Relaxed structures from a DFT study of Ge on In's site at the In core of the perfect 60° dislocation in InP (F-43m)

They can include metastable forms and reference structures, such as a clean host or a free molecule. Learned potentials proposed many of the starting structures, and made any amorphous part.

The defect in the dipole's cell (GeIn287P288, charge +1), relaxed in r2SCAN:
576
Lattice="19.6787 -20.5315 -0.9592 23.5939 20.5315 0.4259 0 0 16.707" pbc="T T T"
P 23.952 -3.823 -0.065
In 19.053 -2.973 -0.068
In 26.362 -2.962 -0.064
P 16.713 -3.878 0.04
P 21.722 -7.245 0.124
P 29.092 -7.19 0.134
In 24.127 -6.392 0.089
P 31.58 -3.572 0.083
P 21.51 -17.535 0.215
In 23.971 -16.659 0.205
P 24.137 -14.091 0.225
In 26.584 -13.259 0.228
P 26.643 -10.67 0.191
In 21.784 -9.809 0.2
In 29.078 -9.808 0.214
In 16.91 -6.415 0.208
In 31.519 -6.235 0.187
P 11.417 -0.633 0.234
In 16.809 -16.677 0.278
P 16.952 -14.123 0.342
In 19.35 -13.237 0.266
P 19.384 -10.68 0.263
In 14.629 -9.839 0.4
P 14.553 -7.313 0.412
In 34.204 -2.905 0.409
P 12.247 -10.702 0.54
In 12.061 -3.084 0.456
In 9.827 -6.617 0.646
P 42.13 -0.465 0.591
In 37.481 0.435 0.621
P 35.006 -0.423 0.694
P 7.411 -7.335 0.77
P 9.802 -4.131 0.804
P 37.999 2.958 0.78
In 5.356 -2.933 0.935
In 33.46 4.104 0.904
In 35.876 7.32 0.894
P 31.047 3.283 0.97
P 33.451 6.597 1.013
P 6.037 -0.448 1.143
In 1.314 0.464 1.11
In 31.019 10.685 1.116
In 8.57 0.384 1.161
P 9.212 2.897 1.193
In 28.652 7.331 1.206
P 28.629 9.852 1.202
In 11.796 3.604 1.274
P 11.774 6.252 1.253
P 26.301 6.433 1.306
In 14.188 7.205 1.317
P 14.209 9.823 1.254
P 21.485 9.814 1.342
In 16.644 10.67 1.324
In 23.88 10.697 1.311
P 16.726 13.255 1.327
P 23.951 13.25 1.349
In 26.346 14.149 1.303
P 16.862 2.955 1.438
P 24.143 2.964 1.446
In 26.475 3.903 1.36
P 19.116 6.389 1.378
In 21.515 7.254 1.368
In 19.172 14.091 1.369
P 19.4 16.655 1.439
P 26.543 16.696 1.398
In 21.859 17.546 1.442
P 14.924 -0.555 1.463
In 19.267 3.824 1.466
In 17.264 0.404 1.627
P 22.173 -0.457 1.712
P 29.319 -0.42 1.681
In 24.535 0.431 1.701
In 31.409 0.886 1.898
P 20.288 -3.845 2.039
In 22.668 -2.985 1.998
P 27.686 -3.794 2.063
In 15.502 -3.002 2.11
In 30.129 -2.908 2.109
P 25.378 -7.239 2.189
In 20.492 -6.397 2.205
In 27.8 -6.38 2.204
In 20.352 -16.661 2.31
P 20.523 -14.102 2.349
In 22.941 -13.232 2.314
P 22.993 -10.664 2.29
P 30.278 -10.726 2.315
In 25.415 -9.817 2.271
P 18.113 -7.272 2.296
P 32.731 -7.165 2.3
P 17.927 -17.57 2.359
In 15.811 -13.229 2.441
In 18.193 -9.819 2.355
P 15.809 -10.692 2.476
In 13.365 -6.474 2.515
In 35.202 -6.392 2.453
P 13.222 -3.955 2.524
P 35.388 -3.809 2.509
In 11.057 -9.901 2.648
In 37.908 -2.995 2.572
P 11.018 -7.397 2.717
P 38.551 -0.485 2.71
In 41.009 0.432 2.687
In 34.033 0.72 2.781
In 6.287 -6.443 2.877
In 8.774 -3.178 2.921
In 36.932 3.931 2.869
P 6.372 -3.91 3.003
P 34.518 3.196 2.993
P 37.014 6.454 2.969
In 32.27 7.389 3.124
P 2.441 -0.431 3.195
In 4.913 0.463 3.227
In 29.902 4.063 3.185
P 32.224 9.895 3.188
P 9.521 -0.735 3.28
P 5.474 2.993 3.252
In 7.988 3.794 3.277
P 8.103 6.38 3.281
P 29.88 6.563 3.271
In 10.569 7.182 3.329
In 13.005 10.739 3.327
In 27.451 10.713 3.31
In 13.559 0.257 3.427
P 13.141 2.84 3.385
P 27.649 3.005 3.446
P 15.453 6.368 3.421
In 25.105 7.287 3.408
P 17.863 9.81 3.418
P 25.07 9.832 3.39
In 20.281 10.666 3.433
P 27.486 13.25 3.373
In 22.78 14.114 3.446
In 15.556 3.78 3.495
In 22.913 3.842 3.531
P 22.735 6.394 3.458
In 17.874 7.233 3.458
P 20.364 13.232 3.454
P 23.007 16.669 3.523
In 25.43 17.587 3.498
P 20.533 2.968 3.568
In 28.083 0.491 3.744
P 18.547 -0.456 3.757
P 25.766 -0.473 3.82
In 20.918 0.424 3.766
P 23.936 -3.847 4.112
In 19.054 -2.973 4.108
In 26.345 -2.995 4.118
P 16.714 -3.878 4.216
P 21.713 -7.256 4.3
P 29.09 -7.191 4.31
In 24.118 -6.41 4.266
P 31.574 -3.573 4.262
P 21.507 -17.536 4.394
In 16.789 -16.679 4.45
In 23.969 -16.66 4.383
P 24.136 -14.092 4.402
In 26.583 -13.26 4.405
In 19.345 -13.241 4.442
P 19.379 -10.685 4.439
P 26.642 -10.672 4.367
In 21.779 -9.817 4.377
In 29.077 -9.809 4.39
In 16.912 -6.415 4.385
In 31.517 -6.234 4.364
P 11.418 -0.629 4.409
P 16.947 -14.126 4.519
In 14.63 -9.841 4.578
P 14.555 -7.314 4.589
In 12.062 -3.08 4.635
In 34.192 -2.886 4.582
P 12.249 -10.707 4.718
In 9.829 -6.612 4.824
P 42.13 -0.466 4.768
In 37.434 0.443 4.792
P 7.413 -7.329 4.949
P 34.937 -0.387 4.853
P 37.972 2.962 4.948
P 9.803 -4.127 4.982
In 5.356 -2.934 5.11
In 33.443 4.077 5.134
In 35.867 7.312 5.074
P 31.093 3.177 5.247
P 33.447 6.578 5.192
P 6.037 -0.449 5.319
In 8.57 0.384 5.337
In 1.314 0.462 5.288
In 31.02 10.691 5.293
P 9.213 2.897 5.369
P 11.774 6.252 5.429
In 28.659 7.357 5.373
P 14.21 9.824 5.431
P 28.624 9.876 5.392
In 11.797 3.604 5.451
In 26.448 3.879 5.535
P 26.315 6.421 5.482
In 14.188 7.206 5.494
In 21.518 7.25 5.546
P 21.489 9.811 5.518
In 16.645 10.671 5.501
In 23.885 10.694 5.487
P 23.953 13.248 5.525
P 16.726 13.257 5.504
In 19.173 14.092 5.546
In 26.349 14.144 5.476
P 14.924 -0.555 5.64
P 16.865 2.955 5.614
P 24.112 2.956 5.638
In 19.272 3.822 5.64
P 19.117 6.387 5.555
P 19.4 16.656 5.615
P 26.545 16.693 5.573
In 21.859 17.545 5.619
In 17.265 0.403 5.804
P 22.162 -0.467 5.89
P 29.319 -0.432 5.866
In 24.523 0.422 5.873
P 20.283 -3.851 6.217
P 27.678 -3.81 6.241
In 22.663 -2.993 6.175
In 31.405 0.853 6.22
In 15.502 -3.003 6.286
In 30.117 -2.91 6.288
In 25.412 -9.824 6.448
P 25.373 -7.248 6.366
In 20.489 -6.402 6.383
In 27.795 -6.39 6.383
P 17.911 -17.568 6.533
In 20.34 -16.662 6.485
P 20.518 -14.104 6.525
In 22.938 -13.236 6.49
P 22.989 -10.669 6.467
P 30.278 -10.726 6.491
In 18.192 -9.822 6.532
P 18.111 -7.275 6.473
P 32.731 -7.164 6.476
In 15.808 -13.232 6.618
In 35.201 -6.385 6.626
P 15.809 -10.695 6.655
In 13.366 -6.474 6.691
P 13.223 -3.955 6.701
P 35.385 -3.8 6.677
In 37.905 -2.99 6.746
In 11.056 -9.902 6.822
P 11.019 -7.398 6.894
P 38.536 -0.477 6.872
In 40.998 0.434 6.856
In 34.032 0.689 7.02
In 6.287 -6.439 7.055
In 8.774 -3.176 7.099
In 36.939 3.925 7.061
P 37.013 6.449 7.147
P 6.372 -3.907 7.181
P 34.54 3.169 7.204
In 32.264 7.385 7.293
P 2.443 -0.435 7.371
In 4.915 0.46 7.404
P 5.476 2.991 7.428
In 29.922 4.046 7.374
P 29.877 6.552 7.439
P 32.224 9.892 7.363
P 9.521 -0.734 7.456
In 7.989 3.794 7.453
P 8.104 6.38 7.457
In 10.569 7.182 7.505
In 13.004 10.74 7.503
In 27.447 10.727 7.494
In 13.558 0.258 7.604
P 13.143 2.841 7.562
P 27.653 3.003 7.621
P 15.454 6.368 7.598
P 22.738 6.393 7.636
In 17.875 7.232 7.635
In 25.112 7.282 7.574
P 17.864 9.809 7.593
P 25.071 9.829 7.568
In 20.284 10.665 7.608
P 20.366 13.23 7.63
P 27.484 13.261 7.555
In 22.782 14.112 7.622
In 15.56 3.78 7.672
In 22.898 3.838 7.718
P 23.009 16.668 7.699
In 25.434 17.581 7.675
P 20.522 2.964 7.751
P 18.544 -0.459 7.936
In 20.915 0.42 7.945
In 28.065 0.486 7.912
P 25.753 -0.481 7.994
P 23.932 -3.853 8.289
In 19.052 -2.976 8.285
In 26.341 -3 8.292
In 24.116 -6.415 8.443
P 16.712 -3.88 8.393
P 31.575 -3.576 8.437
P 26.642 -10.674 8.544
P 21.711 -7.259 8.477
P 29.09 -7.196 8.488
In 31.517 -6.236 8.541
P 21.508 -17.537 8.564
In 16.787 -16.68 8.636
In 23.969 -16.661 8.557
P 24.135 -14.093 8.577
In 26.583 -13.262 8.581
In 19.344 -13.243 8.62
P 19.377 -10.687 8.617
In 21.777 -9.82 8.554
In 29.077 -9.811 8.567
In 16.91 -6.417 8.562
P 11.418 -0.628 8.587
P 16.945 -14.127 8.697
In 14.628 -9.843 8.755
P 14.553 -7.316 8.766
In 12.062 -3.08 8.812
In 34.198 -2.895 8.763
P 12.248 -10.709 8.894
P 42.126 -0.465 8.936
In 9.83 -6.613 9
In 37.46 0.44 8.979
P 7.413 -7.328 9.125
P 34.985 -0.411 9.062
P 37.97 2.962 9.147
P 9.803 -4.127 9.159
In 35.863 7.31 9.249
In 5.356 -2.934 9.289
In 33.436 4.07 9.32
P 33.445 6.574 9.363
P 6.039 -0.45 9.497
In 8.573 0.384 9.515
In 1.312 0.462 9.46
P 9.214 2.898 9.546
P 31.076 3.196 9.49
In 28.66 7.353 9.533
In 31.019 10.692 9.464
In 11.797 3.604 9.627
P 11.774 6.252 9.606
P 14.209 9.824 9.606
P 28.625 9.873 9.57
In 26.453 3.877 9.699
P 19.118 6.387 9.733
P 26.316 6.42 9.658
In 14.188 7.206 9.67
In 21.519 7.249 9.721
P 21.49 9.81 9.696
In 16.644 10.672 9.674
In 23.885 10.694 9.663
P 23.953 13.248 9.703
P 16.725 13.259 9.676
In 19.172 14.093 9.719
In 26.35 14.142 9.661
P 14.922 -0.555 9.818
P 16.866 2.955 9.795
P 24.118 2.956 9.819
In 19.274 3.822 9.826
P 19.399 16.657 9.787
P 26.546 16.692 9.754
In 21.859 17.546 9.793
P 29.312 -0.442 10.032
In 17.263 0.403 9.982
In 24.524 0.421 10.05
P 22.163 -0.467 10.069
In 31.408 0.835 10.343
P 20.282 -3.852 10.394
P 27.677 -3.814 10.416
In 22.662 -2.994 10.351
P 25.373 -7.249 10.543
In 15.502 -3.003 10.464
In 30.117 -2.917 10.46
P 22.99 -10.669 10.644
In 25.412 -9.824 10.625
In 20.488 -6.403 10.56
In 27.795 -6.393 10.559
P 17.93 -17.572 10.705
In 20.352 -16.662 10.659
P 20.522 -14.104 10.701
In 22.94 -13.235 10.667
P 30.277 -10.727 10.669
In 18.189 -9.824 10.71
P 18.109 -7.277 10.651
P 32.731 -7.167 10.653
In 15.805 -13.235 10.795
P 15.805 -10.698 10.833
In 35.202 -6.393 10.804
In 13.366 -6.474 10.868
P 13.222 -3.955 10.878
P 35.39 -3.812 10.856
In 37.909 -2.996 10.922
In 11.057 -9.902 10.997
In 41.013 0.43 11.036
P 11.018 -7.398 11.07
P 38.557 -0.488 11.055
In 6.286 -6.443 11.232
In 34.022 0.676 11.196
In 8.773 -3.179 11.276
In 36.909 3.92 11.252
P 37.007 6.445 11.324
P 6.371 -3.911 11.359
P 34.498 3.165 11.413
P 2.442 -0.431 11.545
In 32.267 7.391 11.459
P 32.224 9.896 11.536
P 9.521 -0.737 11.634
In 4.914 0.462 11.579
P 5.475 2.992 11.604
In 7.988 3.794 11.63
In 29.908 4.063 11.608
P 8.103 6.38 11.634
P 29.879 6.564 11.615
P 13.14 2.839 11.739
In 10.568 7.182 11.682
In 25.108 7.288 11.741
P 25.071 9.832 11.746
In 13.004 10.738 11.68
In 27.455 10.707 11.68
P 27.487 13.245 11.738
In 13.555 0.255 11.781
P 27.652 3.001 11.798
In 15.556 3.78 11.849
P 15.453 6.368 11.774
P 22.739 6.393 11.814
In 17.873 7.233 11.81
P 17.862 9.81 11.768
In 20.281 10.667 11.782
P 20.363 13.232 11.805
In 22.779 14.114 11.797
P 20.538 2.968 11.935
In 22.919 3.84 11.904
P 23.007 16.67 11.874
In 25.431 17.587 11.851
P 18.545 -0.457 12.113
In 20.916 0.423 12.121
In 28.081 0.486 12.085
P 25.766 -0.477 12.171
P 23.935 -3.849 12.465
In 19.053 -2.974 12.463
In 26.344 -2.999 12.467
In 24.118 -6.411 12.619
P 16.713 -3.88 12.571
P 31.575 -3.577 12.612
P 21.511 -17.535 12.743
In 23.972 -16.659 12.735
P 26.642 -10.672 12.722
In 21.779 -9.817 12.731
In 29.077 -9.809 12.745
P 21.713 -7.256 12.654
P 29.09 -7.193 12.666
In 16.91 -6.417 12.74
In 31.517 -6.237 12.718
In 16.808 -16.679 12.802
P 24.136 -14.091 12.755
In 26.583 -13.26 12.759
In 19.347 -13.241 12.795
P 19.38 -10.685 12.793
P 11.416 -0.631 12.767
P 16.95 -14.126 12.871
In 14.626 -9.843 12.933
P 14.552 -7.316 12.943
In 34.197 -2.908 12.938
In 12.06 -3.083 12.988
P 12.244 -10.708 13.072
P 42.135 -0.467 13.117
In 9.828 -6.617 13.177
P 34.991 -0.426 13.228
In 37.47 0.433 13.152
P 7.411 -7.335 13.303
P 9.802 -4.131 13.336
P 37.999 2.953 13.303
In 35.872 7.313 13.427
In 5.356 -2.934 13.465
In 33.417 4.097 13.534
P 33.443 6.591 13.537
In 1.317 0.464 13.638
In 31.019 10.686 13.64
P 6.037 -0.449 13.673
In 8.571 0.384 13.691
P 9.212 2.897 13.723
In 28.659 7.322 13.712
P 30.985 3.31 13.846
In 11.795 3.604 13.804
P 11.774 6.252 13.783
P 26.306 6.434 13.834
In 14.187 7.205 13.847
P 14.209 9.823 13.784
P 28.633 9.844 13.764
In 23.88 10.697 13.838
In 26.346 14.148 13.832
In 26.486 3.904 13.876
P 19.116 6.388 13.908
In 21.515 7.253 13.895
P 21.485 9.813 13.871
In 16.644 10.669 13.852
P 16.726 13.255 13.855
P 23.95 13.25 13.878
In 19.172 14.091 13.897
P 26.543 16.696 13.928
P 14.921 -0.559 13.995
P 16.861 2.953 13.969
P 24.154 2.968 14.013
In 19.267 3.823 13.997
P 19.401 16.654 13.966
In 21.86 17.545 13.971
P 22.17 -0.458 14.245
P 29.35 -0.414 14.208
In 17.262 0.401 14.158
In 24.531 0.43 14.22
In 22.667 -2.985 14.527
P 20.287 -3.846 14.571
P 27.687 -3.796 14.593
In 15.498 -3.008 14.64
In 30.129 -2.904 14.638
In 31.406 0.897 14.637
P 25.378 -7.239 14.72
In 20.492 -6.397 14.737
In 27.799 -6.381 14.737
In 20.353 -16.66 14.838
In 22.942 -13.231 14.844
P 22.993 -10.664 14.821
P 30.277 -10.727 14.846
In 25.414 -9.817 14.803
P 18.114 -7.273 14.828
P 32.732 -7.167 14.83
P 17.929 -17.569 14.884
P 20.523 -14.101 14.878
In 18.195 -9.819 14.886
In 15.815 -13.229 14.971
P 15.811 -10.693 15.008
In 13.356 -6.485 15.045
In 35.203 -6.396 14.982
P 35.392 -3.815 15.034
P 13.218 -3.965 15.054
In 37.91 -2.998 15.1
In 11.035 -9.925 15.176
P 11.007 -7.417 15.247
P 38.563 -0.489 15.231
In 41.017 0.433 15.212
In 6.286 -6.441 15.408
In 34.063 0.673 15.355
In 36.971 3.927 15.406
P 6.37 -3.909 15.535
In 8.772 -3.178 15.453
P 34.576 3.154 15.542
P 37.018 6.45 15.499
In 32.256 7.346 15.646
P 2.442 -0.43 15.725
P 32.195 9.855 15.715
P 9.52 -0.736 15.811
In 4.914 0.462 15.757
P 5.475 2.992 15.782
In 7.988 3.794 15.807
Ge 29.908 4.086 15.795
P 8.103 6.38 15.811
P 29.857 6.419 15.807
In 27.444 10.724 15.846
P 13.139 2.839 15.915
In 10.569 7.182 15.859
In 25.102 7.293 15.926
P 17.862 9.81 15.947
P 25.066 9.836 15.922
In 13.004 10.738 15.857
P 27.483 13.257 15.908
In 13.556 0.256 15.958
P 27.802 3.097 15.969
In 15.555 3.78 16.025
P 15.452 6.368 15.951
P 22.733 6.398 15.988
In 17.873 7.233 15.988
In 20.28 10.667 15.961
P 20.363 13.232 15.984
In 22.779 14.114 15.975
In 25.43 17.587 16.028
P 20.526 2.967 16.103
In 22.9 3.846 16.069
P 23.007 16.67 16.053
P 18.547 -0.456 16.289
P 25.793 -0.422 16.344
In 20.918 0.424 16.298
In 28.121 0.516 16.259
